DFT results

r2SCAN + T-matrix and Boltzmann transport predicts that Ga incorporated on the C sublattice in 4H-CSi (4H polytype, hexagonal (h) C site, charge -1, no free-carrier scattering, 1e20 defects/cm³, averaged over directions) (remark: this method missed its lab check on dopants that give free carriers) has a κL (300 K, defect mass perturbation only) of 206 W/mK.